DFT results

formula & case & theory & remark & apparent activation energy relative to the separated reactants [eV] & activation energy E$_{a}$ referenced to the adsorbed state [eV] \\
\hline
clean (110) surface of tungsten & reaction [C2H5S]* + Mo(CO)6 → [C2H5S]Mo(CO)5* + CO at a full inhibitor layer of ethanethiol (bound by EtSH → C2H5S* + ½ H2; 6.1 per nm²), less one molecule per cell,, 1.48 nm² supercell & rev-vdW-DF2//r2SCAN+rVV10 & not checked against measurements; an unconfirmed saddle; other bonds change too & 0.50 & 0.72 \\